DFT results

At the r²SCAN ΔSCF level, Cl(Se)-Va(Se) in 2H-tungsten(IV) selenide (P6_3/mmc) (2H polytype, at the measured lattice, charge +1, atom: W with 1 Cl at 2.43 Å and 4 Se at 2.52 to 2.53 Å, 2.4 Å from the defect) (remark: such values missed their lab check, which had only other elements) shows a change in tungsten 4f binding energy from its perfect-crystal value of 0.66 eV, an initial-state contribution to the W 4f core-level shift relative to the perfect crystal of 0.72 eV and a final-state relaxation contribution to the W 4f BE shift from the perfect-lattice value of -0.06 eV.